Hf2FeCo6 [C2/m], +3% biaxial strain in the (010) plane / PBEsol / longest distance from Fe to its first shell of neighbours 2.475 Å / strain normal to the (010) plane -2.691 %